Simulation summary

Compound  Space group  Method  E_f [eV per atom]
VCu2Zn  P4/mmm  SCAN+rVV10  0.0